DFT results

ZrHf2N4 (Pm) was studied in DFT-PBE, where its calculated minimum vertical band gap equals 2.413 eV.

Within DFT-PBE, SrPbZrSnO6 (Pm) is found to have a calculated minimum vertical band gap of 2.728 eV.